Simulation summary

Crystal  System  Theory  Remark  Segregation energy from its most stable site in bulk Mo (negative if bound) [eV]
Mg diffusion along the Σ3(111)[1-10] symmetric tilt GB in bcc Mo  -  RPBE  the same calculation in r2SCAN missed its lab check  -0.56
W diffusion along the coincidence interface of Mo(001) with TiN(001)  8:9 coincidence cell, rotation angle 45°, TiN strained by -0.7% and -0.7%  RPBE  the same calculation in r2SCAN missed its lab check; an idealized interface  0.15